We ran PBEsol on MoB4 (Immm) and found that its lattice constant a is 2.942 Å, its lattice constant b is 4.952 Å, its lattice constant c is 5.759 Å, its density is 5.508 g/cm³, its mean distance to the nearest neighbour is 1.861 Å and its shortest distance from B to its first shell of neighbours is 1.775 Å. Experimentally, MoB4 (hexagonal) has a density of 6.18 g/cm³ (theoretical density). We ran PET-OMat-S (machine-learned potential) on rhombohedral ZrV₆N₇ (R-3, no. 148) and found that its bulk modulus is 241 GPa. When AlB5N6 (Cm) (+0.8% biaxial strain in the (001) plane) is calculated with MACE-MPA-0 (machine-learned potential), the energy relative to the unstrained cell is 2.087 meV/atom and the mean in-plane stress, positive in tension is 6.149 GPa. When a sheet of nickel chloride (+1.2% biaxial strain in its plane) is calculated with PBE, the lowest optical phonon at the zone centre (negative if imaginary) is 160.6 cm⁻¹. We ran r²SCAN on tetragonal BaAl₂ZrO₆ (P4/mmm, no. 123) and found that its hole mass (harmonic mean over directions) is 1.873 m_e. We ran LDA on Li2H (P-3m1) and found that its density of states within about 0.2 eV of the Fermi level is 0.203 states/eV per atom and its mean Fermi velocity is 6.093 10⁵ m/s. We ran PBE+D3 on a sheet of Sb₂SeTe₂ (remark: doubtful) and found that its ionization potential is 5.52 eV. When orthorhombic CaTi₂O₅ (Pmmn, no. 59) (at 15 GPa) is calculated with PBE, the hole mass (harmonic mean over directions) is 1.887 m_e. We ran HSEsol on β-Ge3N4 (P63/m) and found that its calculated band gap is 3.64 eV. When rhombohedral HfTiC (R3m, no. 160) (+1% biaxial strain in the (0001) plane) is calculated with PBE, the strain normal to the (0001) plane is -0.576 %. When tetragonal Pb₂CdSn₃Te₆ (P4/mmm, no. 123) (+1% uniaxial strain along [110]) is calculated with PBEsol, the energy relative to the unstrained cell is 0.793 meV/atom and the uniaxial stress, positive in tension is 1.111 GPa. We ran PBE on hexagonal Zr₂V₃Pb₄ (P6₃/mcm, no. 193) and found that its formation energy is 0.23 eV per atom. We ran r²SCAN on ZrNbO4 (P4/mmm) and found that its density of states within about 0.2 eV of the Fermi level is 0.736 states/eV per atom. When rhombohedral ScAl₃O₆ (R3, no. 146) (+3.6% uniaxial strain along [0001], other dimensions held) is calculated with PBEsol (remark: without LO-TO splitting), the highest zone-center phonon frequency is 674 cm⁻¹. We ran PBEsol on rhombohedral YSc₂InN₄ (R-3m, no. 166) (-2.4% uniaxial strain along [0001]) (remark: without LO-TO splitting) and found that its highest zone-center phonon frequency is 615 cm⁻¹. When willemite-II silicon nitride is calculated with HSE06@PBE, the calculated band gap is 5.50 eV. As measured, Si3N4 (amorphous) has a band gap of 5.0 eV (298 K).